DFT results

We ran r²SCAN on Ca4Rh7Sb6 (calcium rhodium antimonide) [Im-3m, cubic] and found that its ε″ (interband, 3 eV) is 8.9 and its ε″ (interband, 5 eV) is 6.0.
When Sc2Ru3Al intermetallic [P6_3/mmc, hexagonal] is calculated with r²SCAN, the ε″ (interband, 3 eV) is 18 and the ε″ (interband, 5 eV) is 6.9.